Computed values

Crystal  Space group  System  Theory  Lowest optical-branch frequency at the BZ center (negative for an imaginary mode) [cm-1]
rhombohedral Ge4SSeTe2  R3m, no. 160  -1% biaxial strain in the (0001) plane  PET-OMat-S (machine-learned potential)  40.60